First-principles data

* zirconium on the silicon site near the interface of o-Hf$_{0.5}$Zr$_{0.5}$O$_{2}$(100) on a-SiO$_{2}$, at a depth of 1.1 Å in amorphous SiO$_{2}$ from interface 1, 4-fold coordinated by O: HISS (remark: one site in one model; the same calculation in HSE06 missed its lab check) (0/-1) charge transition level above the VBM of orthorhombic Hf$_{0.5}$Zr$_{0.5}$O$_{2}$ 6.24 eV